DFT results

Y2ZrO5 [Pnma], +2% strain applied along the [001] axis by DFT (PBEsol) -> electron effective mass 0.56 electron masses
SnCaHf2O6 [Amm2] by r2SCAN meta-GGA -> electron effective mass 0.85 electron masses
Sn3S2Se [C2/m] by rev-vdW-DF2 (remark: doubtful: the gap is so narrow that the bands may be inverted) -> electron effective mass 0.23 electron masses
NaMg4LaP4 [P2/m] by DFT (PBEsol) -> electron effective mass 0.42 electron masses
h-boron nitride [P63/mmc], biaxial ε_∥ = -1%, (0001) plane by GFN1-xTB (tight binding) -> electron effective mass 0.71 electron masses
Cs2SnBr3I3 [R3m] by r2SCAN meta-GGA -> electron effective mass 0.32 electron masses
alpha-lithium aluminum oxide [R-3m] by DFT-LDA -> electron effective mass 0.54 electron masses
cubic LN by r2SCAN meta-GGA (remark: doubtful) -> electron effective mass 0.42 electron masses
24R-silicon carbide [R3m], at 8 gigapascals by r2SCAN meta-GGA -> electron effective mass 0.46 electron masses; vs expt.: SiC (α, P63mc) at ambient pressure: electron mass 0.6 m_e (averaged effective mass)
AlPO4 [P63mc], +1.2% biaxial strain in the (0001) plane by DFT (PBE) -> electron effective mass 0.59 electron masses
CdHgI4 [P-4m2] by PBEsol+D3(BJ) -> electron effective mass 0.19 electron masses
zirconium tetrabromide [P2/c] by DFT-LDA (remark: doubtful: the pseudopotential, basis or grid may have caused an error) -> electron effective mass 2.57 electron masses
GeSi2O6 [C2], -1.2% uniaxial strain along [100] by PBE+D3(BJ) -> electron effective mass 0.68 electron masses
W3MoSe4Te4 [Pmm2] by GLLB-SC -> electron effective mass 0.61 electron masses
cubic LAO [Pm-3m], biaxial ε_∥ = +0.5%, (001) plane by PBE+D3(BJ) -> electron effective mass 0.56 electron masses
GaInO3 [R3c] by DFT (PBE) -> electron effective mass 0.16 electron masses
LuScTa2Se8 [Cm], (010)-plane biaxial strain: +3%, cell clamped out of plane by DFT (PBE) -> electron effective mass 0.66 electron masses
MoSeTe [P-6m2], biaxial ε_∥ = +1.5%, (0001) plane by rev-vdW-DF2 (remark: doubtful: the gap is so narrow that the bands may be inverted) -> electron effective mass 0.70 electron masses
SnGeSe2, 2D slab by LAK (remark: doubtful: the k-points may have missed a band edge, or a crossing of bands) -> electron effective mass 1.04 electron masses
Mg2CdZn5S8 [R3m] by DFT (PBE) -> electron effective mass 0.18 electron masses
CdHgZn2S4 [P3m1] by DFT (PBEsol) -> electron effective mass 0.11 electron masses
HfPtS2Se2 [P3m1], -1% strain applied along the [1-100] axis by r2SCAN+D3(BJ) (remark: doubtful: the result may have an error that comes from the set-up or the analysis) -> electron effective mass 0.56 electron masses
cristobalite-type boron phosphate [I-4], -0.5% strain applied along the [110] axis by RPBE -> electron effective mass 0.59 electron masses
silicon disulfide [C2] by DFT (PBE) -> electron effective mass 0.60 electron masses